Computed values

Task: estimate the mBEEF result for SnGe in F-43m (-0.75% biaxial strain in the (110) plane).
Answer: density of electronic states g(E) within roughly 0.2 eV on either side of the Fermi level 0.013 states/eV per atom, ΔE vs. the undeformed cell 1.548 meV per atom and mean biaxial stress (tension positive) -0.986 GPa

Task: estimate the r²SCAN result for trigonal GeLu₃S₂ in No. 164.
Answer: density of electronic states g(E) within roughly 0.2 eV on either side of the Fermi level 0.254 states/eV per atom, Drude plasma energy ħω_p averaged over directions 4.115 eV, intraband plasma energy for polarisation parallel to the basal plane 4.320 eV, unscreened plasma frequency along c 3.669 eV, product of resistivity and electron mean free path, averaged over directions 21.48 10⁻¹⁶ Ω m² and ρλ perpendicular to the c-axis 19.48 10⁻¹⁶ Ω m²

Task: estimate the r²SCAN result for cubic MgRuTe in No. 216.
Answer: density of electronic states g(E) within roughly 0.2 eV on either side of the Fermi level 0.950 states/eV per atom, mean Fermi velocity ⟨v_F⟩ 4.369 10⁵ m/s, Drude plasma energy ħω_p averaged over directions 5.459 eV and product of resistivity and electron mean free path, averaged over directions 8.708 10⁻¹⁶ Ω m²

Q: What does SOGGA give for tetragonal InZn₃ in No. 139 (in the Pd₃In lattice)?
A: The density of electronic states g(E) within roughly 0.2 eV on either side of the Fermi level is 0.279 states/eV per atom.

Q: What does vdW-DF-cx give for HfTi3Zn4 in I4/mmm?
A: The density of electronic states g(E) within roughly 0.2 eV on either side of the Fermi level is 1.025 states/eV per atom.

Q: What does WC give for orthorhombic Pt₂Ta in No. 71?
A: The density of electronic states g(E) within roughly 0.2 eV on either side of the Fermi level is 0.517 states/eV per atom and the mean Fermi velocity ⟨v_F⟩ is 6.134 10⁵ m/s.

Task: estimate the GGA-PBEsol result for cubic Cu₂InTa in No. 225 (+3% (110) biaxial strain).
Answer: density of electronic states g(E) within roughly 0.2 eV on either side of the Fermi level 0.509 states/eV per atom, mean Fermi velocity ⟨v_F⟩ 3.293 10⁵ m/s, ΔE vs. the undeformed cell 18.17 meV per atom and mean biaxial stress (tension positive) 6.232 GPa

Task: estimate the r²SCAN result for monoclinic AsMoP in No. 12.
Answer: density of electronic states g(E) within roughly 0.2 eV on either side of the Fermi level 0.230 states/eV per atom

Task: estimate the LDA result for orthorhombic CuFe₃Ge₂Ni₂ in No. 69.
Answer: density of electronic states g(E) within roughly 0.2 eV on either side of the Fermi level 0.750 states/eV per atom, near-E_F spin polarization -60.63 % and maximum site-projected spin moment 1.961 Bohr magnetons

Q: What does OFR2 give for tetragonal InIr₂Ta in No. 139?
A: The density of electronic states g(E) within roughly 0.2 eV on either side of the Fermi level is 0.303 states/eV per atom and the mean Fermi velocity ⟨v_F⟩ is 3.488 10⁵ m/s.

Q: What does BLYP give for monoclinic C₄MoNb₂W in No. 8?
A: The density of electronic states g(E) within roughly 0.2 eV on either side of the Fermi level is 0.576 states/eV per atom.

Q: What does r2SCAN-L give for GeSiC in P3m1 (at 3 GPa)?
A: The density of electronic states g(E) within roughly 0.2 eV on either side of the Fermi level is 0.183 states/eV per atom.

Task: estimate the WC result for orthorhombic CGe₂SiSn₄ in No. 38 (+1.6% [100] uniaxial strain, lateral dimensions fixed).
Answer: density of electronic states g(E) within roughly 0.2 eV on either side of the Fermi level 0.220 states/eV per atom

Task: estimate the N12 result for monoclinic Al₃GaIn₂Sr₂Zn₂ in No. 5 (in the Sr₂Zn₂In₂Cd₃Ga lattice).
Answer: density of electronic states g(E) within roughly 0.2 eV on either side of the Fermi level 0.329 states/eV per atom

Q: What does r2SCAN+SOC give for D023 InPd₃ (+1% uniaxial strain parallel to [001])?
A: The density of electronic states g(E) within roughly 0.2 eV on either side of the Fermi level is 0.312 states/eV per atom, the ΔE vs. the undeformed cell is 0.352 meV per atom and the stress along the uniaxial loading direction (positive for tension) is 0.701 GPa.

Task: estimate the LDA result for TaRuIrRh in Pmmm.
Answer: density of electronic states g(E) within roughly 0.2 eV on either side of the Fermi level 0.738 states/eV per atom and mean Fermi velocity ⟨v_F⟩ 4.863 10⁵ m/s

Q: What does GGA-PBEsol give for tetragonal HfSbZn in No. 129?
A: The density of electronic states g(E) within roughly 0.2 eV on either side of the Fermi level is 0.374 states/eV per atom, the arithmetic mean of the Voigt and Reuss shear moduli is 47.61 GPa, the Hill Young's modulus E_H is 121.4 GPa, the elastic modulus C11 is 121.4 GPa, the elastic modulus C12 is 65.08 GPa and the elastic modulus C13 is 64.32 GPa.

Q: What does GGA-PBEsol give for cubic CuMgPtSb in No. 216?
A: The density of electronic states g(E) within roughly 0.2 eV on either side of the Fermi level is 0.306 states/eV per atom and the mean Fermi velocity ⟨v_F⟩ is 5.701 10⁵ m/s.

Q: What does GGA-PBEsol give for ε-FeSi-type nickel monosilicide (+1.2% uniaxial strain parallel to [111])?
A: The density of electronic states g(E) within roughly 0.2 eV on either side of the Fermi level is 0.335 states/eV per atom, the ΔE vs. the undeformed cell is 1.041 meV per atom and the stress along the uniaxial loading direction (positive for tension) is 2.340 GPa.

Task: estimate the LDA result for Mo2Co in I4/mcm.
Answer: density of electronic states g(E) within roughly 0.2 eV on either side of the Fermi level 1.063 states/eV per atom

Q: What does r²SCAN give for cubic Ta₃Zn in No. 223?
A: The density of electronic states g(E) within roughly 0.2 eV on either side of the Fermi level is 1.186 states/eV per atom.

Q: What does optB86b-vdW give for monoclinic AlGe in No. 8?
A: The density of electronic states g(E) within roughly 0.2 eV on either side of the Fermi level is 0.225 states/eV per atom and the mean Fermi velocity ⟨v_F⟩ is 9.771 10⁵ m/s.

Task: estimate the r2SCAN+D3(BJ)+SOC result for monoclinic RuTa₅ in No. 12.
Answer: density of electronic states g(E) within roughly 0.2 eV on either side of the Fermi level 0.677 states/eV per atom

Task: estimate the LDA result for tetragonal Au₄Si in No. 121 (-4.5% uniaxial strain parallel to [110]).
Answer: density of electronic states g(E) within roughly 0.2 eV on either side of the Fermi level 0.132 states/eV per atom and stress along the uniaxial loading direction (positive for tension) -4.003 GPa